{"formula": "CdI2-type CaI2", "sg": "P-3m1", "xc": "HSE06+D3", "cell volume per atom [Å³ per atom]": 42.2}
{"formula": "AgCrFO3", "sg": "#12", "case": "sheet, 2 layers", "xc": "r2SCAN+rVV10", "ionization potential (IP) [eV]": 7.59}
{"formula": "CHf2Zn", "sg": "#166", "case": "neutral zinc vacancy (V_Zn), 28-atom cell", "xc": "HSE06", "density of states N(E) averaged over approximately EF ± 0.4 eV [states/eV per atom]": 0.323}
{"formula": "(001)-oriented InNZr2 surface", "sg": "#63", "case": "4.6 Å film", "xc": "HSEsol", "calculated bandgap energy [eV]": 0.00}
{"formula": "InS6Ti3", "sg": "#164", "case": "neutral titanium vacancy (V_Ti) (site 2 of 2), 30-atom cell", "xc": "r2SCAN+rVV10", "density of states N(E) averaged over approximately EF ± 0.4 eV [states/eV per atom]": 0.270}
{"formula": "SnPb3F12", "sg": "P4/mmm", "xc": "Hartree-Fock", "calculated bandgap energy [eV]": 10.50}
{"formula": "FeSb2O6", "sg": "P42/mnm", "case": "(100) surface, 7.0 Å film", "xc": "LDA", "density of states N(E) averaged over approximately EF ± 0.2 eV [states/eV per atom]": 0.243, "maximum local spin moment [μ_B]": 3.686}
{"formula": "CuGeO3 (copper germanate)", "case": "lithium incorporated on the copper sublattice (Li_Cu) in a sheet, 1 in 6", "xc": "r2SCAN", "ionization potential (IP) [eV]": 6.98}
{"formula": "(001)-oriented BRbS3 surface", "sg": "#14", "case": "5.6 Å film", "xc": "r2SCAN", "EA [eV]": 2.46}
{"formula": "MgSe4Zn3", "sg": "#215", "case": "neutral magnesium vacancy (V_Mg), 32-atom cell, from the pure elements", "xc": "TM", "remark": "doubtful: it includes the strain energy of another functional's geometry", "E_form [eV]": 4.58}
{"formula": "Mg3IrAu2", "sg": "P4/mmm", "case": "(110) surface, 6.6 Å film", "xc": "HSE03", "remark": "doubtful", "density of states N(E) averaged over approximately EF ± 0.2 eV [states/eV per atom]": 0.281}
{"formula": "Ta2TiW4", "sg": "#12", "xc": "PBEsol", "lowest q = 0 optical phonon frequency ν_opt (minus sign if imaginary) [cm⁻¹]": 110.1}
{"formula": "(100)-oriented VW surface", "sg": "#65", "case": "10.7 Å film", "xc": "PBEsol", "net magnetic moment μ [μ_B/atom]": 0.30}
{"formula": "GeO4Si", "sg": "#82", "case": "aluminum incorporated on the germanium sublattice (Al_Ge), 1 in 5", "xc": "SevenNet-0 (machine-learned potential)", "ΔE_sub [eV]": -1.87}
{"formula": "AsGa3In2P4", "sg": "#8", "xc": "PBEsol", "lowest q = 0 optical phonon frequency ν_opt (minus sign if imaginary) [cm⁻¹]": 52.86}
{"formula": "Mg5Sc3", "sg": "#65", "case": "tantalum incorporated on the scandium sublattice (Ta_Sc) (14-fold site), 1 in 12", "xc": "HSE06", "density of states N(E) averaged over approximately EF ± 0.4 eV [states/eV per atom]": 0.602}
{"formula": "NbRh2Ru4Ta", "sg": "#25", "xc": "HSE06", "density of states N(E) averaged over approximately EF ± 0.4 eV [states/eV per atom]": 0.720}
{"formula": "(100)-oriented Ag3Co5 surface", "sg": "#44", "case": "6.6 Å film", "xc": "r2SCAN", "density of states N(E) averaged over approximately EF ± 0.2 eV [states/eV per atom]": 0.559, "spin polarization near EF [%]": -52.32, "maximum local spin moment [μ_B]": 2.157}
{"formula": "(001)-oriented C5Ta3W2 surface", "sg": "#71", "case": "15.5 Å film", "xc": "r2SCAN", "density of states N(E) averaged over approximately EF ± 0.2 eV [states/eV per atom]": 0.356}
{"formula": "h-Al2Ti", "case": "ruthenium incorporated on the aluminum sublattice (Ru_Al) (site 1 of 3), 1 in 24", "xc": "vdW-DF3-opt1", "density of states N(E) averaged over approximately EF ± 0.4 eV [states/eV per atom]": 0.560}
{"formula": "FeHfMgSc", "sg": "#99", "case": "neutral magnesium vacancy (V_Mg), 32-atom cell", "xc": "PBEsol", "density of states N(E) averaged over approximately EF ± 0.4 eV [states/eV per atom]": 0.851, "spin polarization near EF [%]": 4.92, "total spin magnetic moment of the cell [μ_B]": 1.117, "maximum local spin moment [μ_B]": 0.197}
{"formula": "Al3As2GaP2", "sg": "#156", "case": "neutral arsenic-on-phosphorus antisite (As_P) (next to 4 Al), 32-atom cell, from the pure elements", "xc": "PBEsol", "E_form [eV]": 0.28}
{"formula": "(010)-oriented C2HfN2Nb3 surface", "sg": "#8", "case": "6.1 Å film", "xc": "PBEsol+DMFT", "calculated bandgap energy [eV]": 0.00}
{"formula": "AlC4TaTi6", "sg": "#187", "case": "neutral oxygen at an interstitial site (O_i), 48-atom cell", "xc": "HSE06", "density of states N(E) averaged over approximately EF ± 0.4 eV [states/eV per atom]": 0.319}
{"formula": "Heusler Co2MnSi", "case": "zirconium incorporated on the cobalt sublattice (Zr_Co), 1 in 16", "xc": "r2SCAN", "lattice parameter along the a axis [angstrom]": 5.668, "mean dopant-site bond length (CN = 8) [angstrom]": 2.605, "lattice volume change on a per-atom basis [%]": 4.556}
{"formula": "Ga3Mg4Pt2", "case": "(100) film, about 14 Å thick (on the ordered crystal's own axes), with Li for the outermost Mg", "xc": "r2SCAN", "density of states N(E) averaged over approximately EF ± 0.2 eV [states/eV per atom]": 0.374}
{"formula": "(100)-oriented Co3Ni4V surface", "sg": "#139", "case": "3.4 Å film", "xc": "r2SCAN", "remark": "doubtful", "density of states N(E) averaged over approximately EF ± 0.2 eV [states/eV per atom]": 0.932, "spin polarization near EF [%]": -52.84, "maximum local spin moment [μ_B]": 2.124}
{"formula": "TaWS4", "sg": "Pmmn", "xc": "rVV10", "cell volume per atom [Å³ per atom]": 19.3}
{"formula": "V3W3N4", "sg": "P4mm", "xc": "MS-B86bl", "density of states N(E) averaged over approximately EF ± 0.2 eV [states/eV per atom]": 0.440}
{"formula": "I6Na2Pt", "sg": "#148", "case": "sheet, 1 layer", "xc": "rev-vdW-DF2", "cleavage energy [J m-2]": 0.21}
{"formula": "AuKPRb", "sg": "#40", "case": "sulfur incorporated on the phosphorus sublattice (S_P), 1 in 8", "xc": "PBEsol", "ΔE_sub [eV]": -0.20}
{"formula": "OsTe2", "sg": "Pnnm", "case": "(100) surface, 10.5 Å film", "xc": "PBEsol", "work function φ [eV]": 4.70}